formula	space group	system	functional	remark	resistivity ρ at 300 K [micro-ohm cm]	experiment
Zr$_4$Zn$_3$In	#123	with the lattice vectors of Zr$_4$Au$_3$In	r2SCAN	-	41.1	-
Mo$_3$Cu$_2$Al$_3$	#156	with the lattice vectors of Ta$_3$Cu$_2$Al$_3$	r2SCAN	-	122.2	-
ordered Ta$_{0.6}$Nb$_{0.4}$	#139	-	PBEsol	-	15.6	-
AlZr$_2$Ti	#123	-	r2SCAN	-	54.8	-
MgLaRhGe$_2$	#119	-	PBEsol	-	26.3	-
hexagonal TiB$_2$	-	-	PBEsol	doubtful: two programs disagree under PBEsol	6.4	resistivity 6.6 μΩ cm (single crystal, 298 K)
Ti2P	P-62m	-	PBEsol	-	155.5	-
TaNi$_2$P$_2$	#164	-	PBEsol	-	22.2	-